{"compound": "Cd3 Mg1 Pt6 Si2", "space_group": "R3m, no. 160", "method": "SevenNet-0 (machine-learned potential)", "bulk modulus K [GPa]": 154}
{"compound": "C2 Sb1 Sn1 Zr4", "space_group": "P-6m2, no. 187", "system": "(11-20)-oriented surface, d_slab = 6.7 Å", "method": "DFT-r2SCAN", "near-Fermi-level density of states (DOS, window half-width ≈ 0.2 eV) [states/eV per atom]": 0.560}
{"compound": "Sc3AgIn2", "space_group": "P4/mmm", "method": "DFT-PBEsol", "near-Fermi-level density of states (DOS, window half-width ≈ 0.2 eV) [states/eV per atom]": 0.843, "shear modulus (VRH average) [GPa]": 33.77, "VRH Young's modulus [GPa]": 88.67, "elastic stiffness c11 [GPa]": 99.89, "elastic stiffness c12 [GPa]": 62.65, "elastic stiffness c13 [GPa]": 72.16}
{"compound": "Ba1 Ca1 O6 Zn4", "space_group": "C2/m, no. 12", "method": "DFT-HSE06", "remark": "doubtful: the cell and its end members may not have kept one structure", "ΔH_mix relative to BaZn2O3 (Immm) and CaZn2O3 (Immm) [meV/atom]": 28.78}
{"compound": "Cu3 Zr1", "space_group": "P6_3/mmc, no. 194", "system": "(0001)-oriented surface, d_slab = 4.2 Å", "method": "DFT-HSE06", "vacuum work function [eV]": 3.93}
{"compound": "Co3 Ge1 Ti2", "space_group": "P6_3/mmc, no. 194", "system": "(10-10)-oriented surface, d_slab = 12.5 Å", "method": "SevenNet-0 (machine-learned potential)", "surface energy γ [J m⁻²]": 2.03}
{"compound": "C2 Hf3 N2 Ti1", "space_group": "C2/m, no. 12", "system": "point defect V_Hf[0] (site 3 of 4), 48 atoms per supercell, pure elements as reference", "method": "DFT-r2SCAN", "E_f [eV]": 2.54}
{"compound": "Ag1 Hf1 Zn1", "system": "thin film exposing the (10-10) face, thickness t ≈ 13 Å (ordered-cell indices), Cu substitution at the outermost Ag sites", "method": "DFT-r2SCAN", "calculated E_gap [eV]": 0.00}
{"compound": "In3Ga3As2Sb4", "space_group": "P3m1", "system": "neutral In interstitial, 36-atom cell, from the pure elements", "method": "DFT-r2SCAN", "remark": "doubtful", "E_f [eV]": 1.74}
{"compound": "Cd4Hg2Se5Te", "space_group": "P3m1", "system": "neutral H interstitial, 48-atom cell, from the pure elements", "method": "DFT-HSE06", "remark": "doubtful: it includes the strain energy of another functional's geometry", "E_f [eV]": 1.54}
{"compound": "Ag1 Ba1 Ga6", "space_group": "P4/mmm, no. 123", "system": "point defect N_i[0], 32 atoms per supercell, pure elements as reference", "method": "r²SCAN+D3(BJ)", "remark": "doubtful: it includes the strain energy of another functional's geometry", "E_f [eV]": 0.15}
{"compound": "Pd4 Pt1 Rh1", "space_group": "C2/m, no. 12", "system": "(001)-oriented surface, d_slab = 8.4 Å", "method": "HSE12", "calculated E_gap [eV]": 0.00}
{"compound": "Ba4SbTe2Cl", "space_group": "I4/mmm", "system": "Br substituting for Cl, 1 in 5", "method": "DFT-r2SCAN", "lattice parameter a [Å]": 6.975, "c [Å]": 14.06, "average bond length at the dopant site (6 nearest neighbors) [Å]": 3.575, "relative change in volume per atom [%]": 0.384}
{"compound": "LuAlH4F2", "space_group": "I4/mmm", "method": "DFT-HSE06", "remark": "doubtful: the cell and its end members may not have kept one structure", "ΔH_mix relative to LuAlF6 (Fm-3m) and LuAlH6 (Fm-3m) [meV/atom]": 9.871}
{"compound": "Np", "space_group": "P4/nmm, no. 129", "system": "point defect Zr_Np (site 2 of 2), substitution level 1/32", "method": "DFT-PBEsol", "energy of substitution [eV]": 1.28}
{"compound": "Ba2 H6 Os1", "space_group": "Fm-3m, no. 225", "system": "(111)-oriented surface, d_slab = 18.4 Å", "method": "WC", "remark": "doubtful: it includes the strain energy of another functional's geometry", "surface energy γ [J m⁻²]": 0.42}